First-principles data

With r²SCAN+rVV10, we obtain for CaSb₂Sc (R3̄m, #166) a calculated band gap of 0.00 eV.
Calculations on LaMgY (Cmcm, #63) with r2SCAN yield a colour CIELAB (L*) of 83, a colour CIELAB (a*) of 1, a colour CIELAB (b*) of -1 and a colour CIELAB (C*) of 1.
With r²SCAN+U, we obtain for Bi₂NiO₆Ti (R3, #146) a Neel temperature of 6.2 K, a mean field temperature of 7.3 K, a Curie Weiss temperature of 0.19 K, a magnon bandwidth of 2.4 meV, a fastest magnon speed of 0.86 km/s and a slowest magnon speed of 0.65 km/s.
Calculations on Ga₂MnPt₉ (P4/mmm, #123) with r2SCAN yield a states at the Fermi level of 0.79 per eV per atom.
With r2SCAN, we obtain for NbRh₂ (Pnma, #62) a resistivity times mean free path along worst axis of 27.1 ×10⁻¹⁶ Ω m².
Calculations on PbFCl-type samarium oxychloride with r2SCAN yield a distance to the next valence band of 0.00 eV.
Calculations on Co₃NiSe₄ (P4̄3m, #215) with HSE06 yield a calculated least direct gap of 0.80 eV.
Calculations on niobium monoxide (Pm3̄m, #221) with r2SCAN yield a permittivity at 633 nm (ε1) of -1.1 and a permittivity at 633 nm (ε2) of 21.
With r2SCAN, we obtain for Heusler YCu2In (Fm-3m) a states at the Fermi level of 0.33 per eV per atom.
Calculations on GeTbTi (P4/nmm, #129) with r2SCAN yield a wavelength (dip in reflectance) of 740 nm and a reflectance (dip in reflectance) of 42 %.
Calculations on Ag₃Au₃Zn₂ (Cmcm, #63) with r2SCAN yield a mean Bader basin volume (Ag) of 17.2 Å³, a mean Bader basin volume (Au) of 20.8 Å³ and a mean Bader basin volume (Zn) of 12.8 Å³.
Calculations on LiC₅H₃O₂N₄·2H₂O (P1, #1) with HSE06 yield a calculated least direct gap of 4.46 eV and a calculated band gap with spin-orbit coupling of 4.29 eV.
Calculations on AsDyPd (Pnma, #62) with r2SCAN yield an elastic constant (C44) of 59.3 GPa, an elastic constant (C55) of 49.8 GPa and an elastic constant (C66) of 67.8 GPa.
Calculations on barium cuprate (P6₃/mmc, #194) with r²SCAN+U yield a mean Bader basin volume (Ba) of 26.0 Å³, a mean Bader basin volume (Cu) of 24.8 Å³ and a mean Bader basin volume (O) of 18.6 Å³.
With r2SCAN, we obtain for As₄Co₃La₂Pt (P4̄m2, #115) a shear modulus of 66.5 GPa, a Young's modulus of 170 GPa, a Poisson ratio of 0.28, a density of 9.05 g/cm³, a hydrostatic bulk modulus of 127 GPa and a universal anisotropy index of 0.18.
With r²SCAN shifted to the HSE06 gap, we obtain for Na2CaEuF8 (I-4m2) a refractive index at long wavelengths of 2.26, an electronic permittivity of 5.11, a refractive index at 589 nm of 1.24, a birefringence at long wavelengths of 0.400, a birefringence at 589 nm of 0.155 and an onset of direct absorption at 1 per μm of 0.81 eV.
Calculations on olivine-type CaGaO₄Y (Pnma, #62) with r2SCAN yield a distance to the next valence band of 0.00 eV.
Calculations on Al₄Pt₃RuY₂ (P4̄m2, #115) with r2SCAN yield a colour CIELAB (L*) of 79, a colour CIELAB (a*) of 1, a colour CIELAB (b*) of 1 and a colour CIELAB (C*) of 1.
With r2SCAN, we obtain for F₆NbZn (P312, #149) a mean Bader charge (Zn) of 1.56 e, a mean Bader charge (Nb) of 2.75 e and a mean Bader charge (F) of -0.72 e.
Calculations on IrO₆Sc₂ (P4₂/mnm, #136) with r²SCAN shifted to the HSE06 gap yield a refractive index at 589 nm (across c) of 3.41 and a refractive index at 589 nm (along c) of 3.15.
Calculations on ordered Zr₀.₅Ti₀.₅N (I4₁/amd, #141) with r2SCAN yield a formation energy of -1.87 eV per atom.
With r2SCAN, we obtain for Al₂Ca₂Zn (C2/m, #12) a unscreened plasma energy of free electrons of 3.67 eV, a least unscreened plasma energy over polarisations of 2.93 eV, a lowest plasmon of 11.97 eV, a plasmonic quality −ε1/ε2 at 633 nm of 0.39, a sunlight absorbed by an opaque piece of 38 % and a daylight through a 10 nm film of 29 %.
Calculations on AgK₂O₁₂P₄ (Cc, #9) with r2SCAN yield a magnetisation of 0.042 T.
Calculations on C₄Nb₆Rh (Cmcm, #63) with r2SCAN yield a field gradient Vzz (Rh) of 9.95 ×10²¹ V/m² and a field gradient's asymmetry (Rh) of 0.78.
Calculations on VRuGa (I4mm) with r2SCAN yield an elastic constant (C11) of 338 GPa, an elastic constant (C12) of 141 GPa, an elastic constant (C13) of 175 GPa, an elastic constant (C33) of 257 GPa, an elastic constant (C44) of 113 GPa and an elastic constant (C66) of 158 GPa.
With r2SCAN, we obtain for Ag₃In₂La (C2/m, #12) a mean Bader basin volume (La) of 23.8 Å³, a mean Bader basin volume (Ag) of 21.6 Å³ and a mean Bader basin volume (In) of 23.5 Å³.
With r²SCAN+U, we obtain for F₆KNp (P3̄1c, #163) an energy above hull of 5 meV/atom and a density of 4.04 g/cm³.
Calculations on C₄H₁₀HgS₂ (C2/c, #15) with r²SCAN+rVV10 yield an electrons per atom (filled shells, Hg 5d) of 9.9, a band centre from the valence band top (filled shells, Hg 5d) of -6.17 eV, an electrons per atom (filled shells, C 2p) of 3.3, a band centre from the valence band top (filled shells, C 2p) of -5.54 eV, an electrons per atom (filled shells, H 1s) of 0.7 and a band centre from the valence band top (filled shells, H 1s) of -5.56 eV.
Calculations on CuNi₉Sb₂ (P4/mmm, #123) with r2SCAN yield a volume of 12.0 Å³ per atom.
With r2SCAN, we obtain for Cu₂InSm₂ (P4/mbm, #127) a reflectance (450 nm) of 46 %, a reflectance (550 nm) of 46 %, a reflectance (633 nm) of 50 % and a reflectance (650 nm) of 51 %.
Calculations on As₂Pd₂Sr (P4/nmm, #129) with r2SCAN yield a states at the Fermi level of 0.48 per eV per atom.
With r²SCAN+rVV10, we obtain for ReNClF5 (P21/m) an elastic constant (C46) of 2.4 GPa.